| formula | system | functional | remark | mixing enthalpy ΔH<sub>mix</sub> with respect to BiSb<sub>3</sub>Te<sub>6</sub> and BiSb<sub>3</sub>Se<sub>6</sub> in the same 2D structure [meV per atom] |
|---|---|---|---|---|
| BiSb<sub>3</sub>Te<sub>5</sub>Se | 2D sheet | PBEsol+D3(BJ) | doubtful: it includes the strain energy of another functional's geometry | 12.68 |
| BiSb<sub>3</sub>Te<sub>2</sub>Se<sub>4</sub> | 2D sheet | PBEsol+D3(BJ) | doubtful: it includes the strain energy of another functional's geometry | 18.47 |